compound & space group & case & theory & remark & electron band mass [mₑ] & expt. \\
\hline
mercuric selenide & #154 & +2.4% uniaxial deformation along [1$\bar{1}$00] & mBJ & - & 0.50 & unstrained HgSe (F-43m): electron mass 0.03 m_e (density-of-states) \\
C$_{4}$O$_{2}$Se$_{4}$ & #14 & +1.5% (010) biaxial strain, out-of-plane dimension fixed & EV93 & - & 2.15 & - \\
C$_{6}$H$_{16}$O$_{14}$ & #2 & at 2 gigapascals & r2SCAN meta-GGA & - & 0.68 & - \\
LuAgMo$_{2}$O$_{8}$ & #164 & at 20 gigapascals & HSE06 hybrid DFT & - & 1.35 & - \\
ordered PbZr$_{0.5}$Ti$_{0.5}$O$_{3}$ & #25 & -1.5% (001) biaxial strain & GGA-PBEsol & doubtful & 1.06 & - \\
ordered Mg$_{0.75}$Zn$_{0.25}$S & #215 & - & HLE16 & - & 0.35 & - \\
Na$_{2}$GeI$_{4}$ & #139 & - & HLE17 & - & 0.18 & - \\
neon & #229 & - & PBEsol+D3(BJ) & - & 0.80 & Ne (solid, Fm-3m): electron mass 0.5 m_e (from Wannier series of Xe impurity, impurity exciton spectra) \\
C$_{12}$H$_{30}$I$_{4}$N$_{2}$ & #12 & at 6 gigapascals & r2SCAN meta-GGA & - & 1.28 & - \\
bromoform (CHBr$_{3}$) & #173 & - & HSE06+D3(BJ) & - & 1.28 & - \\
Sr2GaSe4 & P21/c & - & r2SCAN meta-GGA & - & 0.55 & - \\
InAlWO6 & P-31c, no. 163 & biaxially strained by -2.4% in the (11-20) plane & GGA-PBEsol & - & 1.02 & - \\
AgBGeS$_{4}$ & #82 & - & GGA-PBEsol & - & 0.38 & - \\
ordered MgS$_{0.25}$Se$_{0.75}$ & #38 & - & GLLB-SC & - & 0.26 & - \\
C$_{7}$H$_{9}$NO$_{2}$S & #1 & at 2 gigapascals & r2SCAN+rVV10 & doubtful & 1.85 & - \\
SrGe$_{4}$Se$_{4}$S & #71 & - & GGA-PBEsol & doubtful & 0.11 & - \\
wurtzstannite copper cadmium germanium sulfide & - & +1.6% uniaxial deformation along [001] & GLLB-SC & - & 0.17 & - \\
Cd$_{3}$S$_{2}$Te & #8 & +3% (001) biaxial strain & HSE06 hybrid DFT & - & 0.14 & - \\
C$_{6}$H$_{2}$B$_{2}$Cl$_{2}$Se$_{4}$ & #2 & -2% (001) biaxial strain & rVV10 & - & 1.05 & - \\
Ca$_{2}$BiI & #166 & - & HSE06 hybrid DFT & - & 0.20 & - \\
C6H4Br2S & P21/c & at 1.5 GPa & DFT-LDA & doubtful & 4.81 & - \\
silver tetrathiophosphate & #31 & uniaxial strain ∥ [010]: -3.6%, transverse dimensions constant & GLLB-SC & - & 0.26 & - \\
AgAlGeS$_{4}$ & #5 & - & GGA-PBEsol & doubtful: it relaxed to a cell whose proportions differ from the given one's by over 8% & 0.82 & - \\
ordered Cd$_{0.5}$Mg$_{0.5}$Se$_{0.5}$Te$_{0.5}$ & #31 & - & GGA-PBEsol & - & 0.12 & - \\